Calculated properties

| formula | symmetry | method | bulk modulus B_0 [GPa] |
|---|---|---|---|
| La₂Ir₄ZnSb₃ | #115 | r2SCAN | 145 |